First-principles data

compound, space group, case, method, remark, result
ZB InP, -, "F dopant on a P site, 1×10²⁰ cm⁻³ defects in the +2 charge state, F displaced from the lattice site on relaxation, without phonon–carrier scattering", PBEsol (partly with r2SCAN force constants) + T-matrix and Boltzmann transport, "the same calculation in r2SCAN missed its lab check on dopants that give free carriers; rough, as an atom is too loosely held to be harmonic", lattice thermal conductivity at 300 K (with only the defect's mass change) 49.9 W/(m K)
wurtzite GaN, P63mc, "Mg dopant on a Ga site, q = -1, defect density 1×10²⁰ cm⁻³, without phonon-carrier scattering, orientational average", r2SCAN + T-matrix and Boltzmann transport, this method missed its lab check on dopants that give free carriers; the defect's scattering is probably a little low, lattice thermal conductivity at 300 K (with only the defect's force-constant change) 193 W/(m K)
cubic diamond (C), -, "Ag at a substitutional site, charge q = 0, 2S = 3", PBEsol (partly with r2SCAN force constants) + T-matrix and Boltzmann transport, "the same calculation in r2SCAN missed its lab check; leaves out scattering by the defect's spin or reorientation; rough, as it's largely extrapolated to long waves; from a small supercell, whose images affect the defect strongly", lattice thermal conductivity at 300 K (1e21 defects/cm³) 119 W/(m K)
α-Al2O3, R-3c, "Li dopant on an Al site, -2 charge state, 1 × 10²⁰ defects per cm³, excluding phonon scattering by free carriers", HSE06 (partly with r2SCAN force constants) + T-matrix and Boltzmann transport, the same calculation in r2SCAN missed its lab check on dopants that give free carriers; the defect's scattering is probably a little low, lattice thermal conductivity at 300 K (perpendicular to c) 32.9 W/(m K); lattice thermal conductivity at 300 K (along c) 34.6 W/(m K)
β-Si3N4, P63/m, "interstitial O, charge -2, no free-carrier scattering, averaged over directions", PBEsol (partly with r2SCAN force constants) + T-matrix and Boltzmann transport, the same calculation in r2SCAN missed its lab check on dopants that give free carriers; the defect's scattering is probably a little low; this method makes the pure crystal's conductivity far too high, lattice thermal conductivity at 300 K (1e17 defects/cm³) 163 W/(m K); lattice thermal conductivity at 300 K (1e18 defects/cm³) 161 W/(m K); lattice thermal conductivity at 300 K (1e19 defects/cm³) 145 W/(m K); lattice thermal conductivity at 300 K (1e20 defects/cm³) 90.9 W/(m K); lattice thermal conductivity at 300 K (1e21 defects/cm³) 38.7 W/(m K)
GaInO4Zn, R3m, "Li dopant on a Ga site, orientationally averaged, ordered configuration, 1×10²⁰ cm⁻³ defects in the -2 charge state, without scattering by free carriers", HSE06 (partly with r2SCAN force constants) + T-matrix and Boltzmann transport, "the same calculation in r2SCAN missed its lab check on dopants that give free carriers; the defect's scattering is probably a little low; the real, disordered material conducts heat much less well", lattice thermal conductivity at 300 K (free paths limited by boundaries to 20 nm) 5.18 W/(m K); lattice thermal conductivity at 300 K (free paths limited by boundaries to 100 nm) 9.01 W/(m K); lattice thermal conductivity at 300 K (free paths limited by boundaries to 1000 nm) 15.1 W/(m K)
B1 MgO, -, "Ni dopant on a Mg site, charge q = 0, 2S = 2, n_def = 1×10²⁰ cm⁻³", PBEsol (partly with r2SCAN force constants) + T-matrix and Boltzmann transport, the same calculation in r2SCAN missed its lab check; leaves out scattering by the defect's spin or reorientation, lattice thermal conductivity at 300 K (free paths limited by boundaries to 20 nm) 18.2 W/(m K); lattice thermal conductivity at 300 K (free paths limited by boundaries to 100 nm) 28.5 W/(m K); lattice thermal conductivity at 300 K (free paths limited by boundaries to 1000 nm) 37.6 W/(m K)
wurtzite BeO, P63mc, "In on Be's site, charge +1, no free-carrier scattering, 1e20 defects/cm³, averaged over directions", r2SCAN + T-matrix and Boltzmann transport, this method missed its lab check on dopants that give free carriers, lattice thermal conductivity at 300 K (with only the defect's mass change) 184 W/(m K)
zinc-blende GaP, F-43m, "In dopant on a Ga site, N_defect = 1E+20 cm-3, zero defect charge", HSE06 (partly with r2SCAN force constants) + T-matrix and Boltzmann transport, the same calculation in r2SCAN missed its lab check, lattice thermal conductivity at 300 K (with only the defect's mass change) 66.2 W/(m K); lattice thermal conductivity at 300 K (with only the defect's force-constant change) 92.9 W/(m K)
cubic AsB, -, "interstitial Al atom, q = +1, without phonon-carrier scattering", r2SCAN + T-matrix and Boltzmann transport, "this method missed its lab check on dopants that give free carriers; rough, as its electronic state depends on the k-points", lattice thermal conductivity at 300 K (1e17 defects/cm³) 1400 W/(m K); lattice thermal conductivity at 300 K (1e18 defects/cm³) 1070 W/(m K); lattice thermal conductivity at 300 K (1e19 defects/cm³) 409 W/(m K); lattice thermal conductivity at 300 K (1e20 defects/cm³) 126 W/(m K); lattice thermal conductivity at 300 K (1e21 defects/cm³) 55.3 W/(m K)
4H-CSi, -, "Ba dopant on a Si site, 4H, Si(k) site, q = -2, defect concentration 1×10²⁰ cm⁻³, free-carrier scattering neglected", PBEsol (partly with r2SCAN force constants) + T-matrix and Boltzmann transport, "the same calculation in r2SCAN missed its lab check on dopants that give free carriers; the defect's scattering is probably a little low; from a small supercell, whose images affect the defect strongly", lattice thermal conductivity at 300 K (perpendicular to c) 121 W/(m K); lattice thermal conductivity at 300 K (along c) 111 W/(m K)
cubic AlAs, -, "interstitial Si atom, q = +2, without phonon-carrier scattering", PBEsol (partly with r2SCAN force constants) + T-matrix and Boltzmann transport, the same calculation in r2SCAN missed its lab check on dopants that give free carriers; the defect's scattering is probably a little low, lattice thermal conductivity at 300 K (1e17 defects/cm³) 70.3 W/(m K); lattice thermal conductivity at 300 K (1e18 defects/cm³) 68.1 W/(m K); lattice thermal conductivity at 300 K (1e19 defects/cm³) 55.2 W/(m K); lattice thermal conductivity at 300 K (1e20 defects/cm³) 27.4 W/(m K); lattice thermal conductivity at 300 K (1e21 defects/cm³) 10.5 W/(m K)
wurtzite OZn, -, "B dopant on a Zn site, q = +1, defect density 1×10²⁰ cm⁻³, without phonon-carrier scattering, orientational average", PBEsol (partly with r2SCAN force constants) + T-matrix and Boltzmann transport, the same calculation in r2SCAN missed its lab check on dopants that give free carriers; the defect's scattering is probably a little low, lattice thermal conductivity at 300 K (free paths limited by boundaries to 20 nm) 8.62 W/(m K); lattice thermal conductivity at 300 K (free paths limited by boundaries to 100 nm) 15.8 W/(m K); lattice thermal conductivity at 300 K (free paths limited by boundaries to 1000 nm) 25.4 W/(m K)
beta-Ga2O3, -, "Ti dopant on a Ga site, octahedral Ga site, +1 charge state, phonon-carrier scattering neglected, defect concentration 1×10²⁰ cm⁻³, lattice parameters b < c < a", PBEsol (partly with r2SCAN force constants) + T-matrix and Boltzmann transport, the same calculation in r2SCAN missed its lab check on dopants that give free carriers; the defect's scattering is probably a little low; the change in the bonds probably reaches beyond the atoms calculated, lattice thermal conductivity at 300 K (along a) 12.3 W/(m K); lattice thermal conductivity at 300 K (along b) 20.3 W/(m K); lattice thermal conductivity at 300 K (perpendicular to a and b) 16.1 W/(m K)
cubic BN, -, "interstitial O atom, electrically neutral", HSE06 (partly with r2SCAN force constants) + T-matrix and Boltzmann transport, "the same calculation in r2SCAN missed its lab check; from a small supercell, whose images affect the defect strongly", lattice thermal conductivity at 300 K (1e17 defects/cm³) 903 W/(m K); lattice thermal conductivity at 300 K (1e18 defects/cm³) 888 W/(m K); lattice thermal conductivity at 300 K (1e19 defects/cm³) 777 W/(m K); lattice thermal conductivity at 300 K (1e20 defects/cm³) 458 W/(m K); lattice thermal conductivity at 300 K (1e21 defects/cm³) 189 W/(m K)
zinc-blende AsGa, F-43m, "Er dopant on a Ga site, electrically neutral", HSE06 (partly with r2SCAN force constants) + T-matrix and Boltzmann transport, "the same calculation in r2SCAN missed its lab check; from a small supercell, whose images affect the defect strongly", lattice thermal conductivity at 300 K (1e17 defects/cm³) 45.9 W/(m K); lattice thermal conductivity at 300 K (1e18 defects/cm³) 44.1 W/(m K); lattice thermal conductivity at 300 K (1e19 defects/cm³) 36.4 W/(m K); lattice thermal conductivity at 300 K (1e20 defects/cm³) 21.3 W/(m K); lattice thermal conductivity at 300 K (1e21 defects/cm³) 8.44 W/(m K)
zinc-blende InAs, F-43m, "C on As's site, charge -1, no free-carrier scattering", HSE06 (partly with r2SCAN force constants) + T-matrix and Boltzmann transport, the same calculation in r2SCAN missed its lab check on dopants that give free carriers; the defect's scattering is probably a little low, lattice thermal conductivity at 300 K (1e17 defects/cm³) 27.2 W/(m K); lattice thermal conductivity at 300 K (1e18 defects/cm³) 27.1 W/(m K); lattice thermal conductivity at 300 K (1e19 defects/cm³) 26.1 W/(m K); lattice thermal conductivity at 300 K (1e20 defects/cm³) 20.5 W/(m K); lattice thermal conductivity at 300 K (1e21 defects/cm³) 10.3 W/(m K)
wurtzite AlN, P63mc, "V on Al's site, neutral, 2 unpaired electrons, 1e20 defects/cm³", r2SCAN + T-matrix and Boltzmann transport, this method missed its lab check; leaves out scattering by the defect's spin or reorientation, lattice thermal conductivity at 300 K (perpendicular to c) 196 W/(m K); lattice thermal conductivity at 300 K (along c) 184 W/(m K)
cubic In2O3, -, "Ga dopant on an In site, indium site of S6 point symmetry, uncharged defect", r2SCAN + T-matrix and Boltzmann transport, this method missed its lab check, lattice thermal conductivity at 300 K (1e17 defects/cm³) 13.4 W/(m K); lattice thermal conductivity at 300 K (1e18 defects/cm³) 13.4 W/(m K); lattice thermal conductivity at 300 K (1e19 defects/cm³) 13.4 W/(m K); lattice thermal conductivity at 300 K (1e20 defects/cm³) 13.0 W/(m K); lattice thermal conductivity at 300 K (1e21 defects/cm³) 11.0 W/(m K)
c-BP, -, "interstitial Ni atom, N_defect = 1E+20 cm-3, zero defect charge", PBEsol (partly with r2SCAN force constants) + T-matrix and Boltzmann transport, the same calculation in r2SCAN missed its lab check, lattice thermal conductivity at 300 K (free paths limited by boundaries to 20 nm) 30.1 W/(m K); lattice thermal conductivity at 300 K (free paths limited by boundaries to 100 nm) 77.5 W/(m K); lattice thermal conductivity at 300 K (free paths limited by boundaries to 1000 nm) 140 W/(m K)
diamond-cubic Ge, Fd-3m, "Pt at a substitutional site, N_defect = 1E+20 cm-3, zero defect charge", r2SCAN + T-matrix and Boltzmann transport, "this method missed its lab check; rough, as its electronic state depends on the k-points", lattice thermal conductivity at 300 K (free paths limited by boundaries to 20 nm) 5.95 W/(m K); lattice thermal conductivity at 300 K (free paths limited by boundaries to 100 nm) 10.0 W/(m K); lattice thermal conductivity at 300 K (free paths limited by boundaries to 1000 nm) 13.0 W/(m K)
zinc-blende AlP, F-43m, "H on P's site, neutral, H relaxed off the site, like an interstitial beside a vacancy", r2SCAN + T-matrix and Boltzmann transport, this method missed its lab check, lattice thermal conductivity at 300 K (1e17 defects/cm³) 105 W/(m K); lattice thermal conductivity at 300 K (1e18 defects/cm³) 102 W/(m K); lattice thermal conductivity at 300 K (1e19 defects/cm³) 82.5 W/(m K); lattice thermal conductivity at 300 K (1e20 defects/cm³) 38.5 W/(m K); lattice thermal conductivity at 300 K (1e21 defects/cm³) 12.4 W/(m K)
baddeleyite-type HfO2, -, "C dopant on a Hf site, charge -4, C relaxed off the site, like an interstitial beside a vacancy, no free-carrier scattering, 1e20 defects/cm³, axes a < b < c", PBEsol (partly with r2SCAN force constants) + T-matrix and Boltzmann transport, the same calculation in r2SCAN missed its lab check on dopants that give free carriers; the defect's scattering is probably a little low; the host's anharmonic force constants fit less well than usual, lattice thermal conductivity at 300 K (along a) 8.38 W/(m K); lattice thermal conductivity at 300 K (along b) 9.25 W/(m K); lattice thermal conductivity at 300 K (perpendicular to a and b) 7.40 W/(m K)
zinc-blende Ge0.5Si0.5, F-43m, "Ca dopant on a Ge site, chemically ordered cell, 1E20 defects/cc, each of charge -2, Ca relaxes away from the substitutional site, carrier scattering of phonons omitted", r2SCAN + T-matrix and Boltzmann transport, "this method missed its lab check on dopants that give free carriers; the real, disordered material conducts heat much less well; rough, as an atom is too loosely held to be harmonic", lattice thermal conductivity at 300 K (with only the defect's mass change) 102 W/(m K); lattice thermal conductivity at 300 K (with only the defect's force-constant change) 28.0 W/(m K)